Calculated properties

Crystal, Symmetry, Theory, Remark, WHfTe4–WHfS4 mixing energy (Cm endmembers as reference) [meV/atom]
WHfTe2S2, Cm, BEEF-vdW, doubtful: the cell and its end members may not have kept one structure, -8.093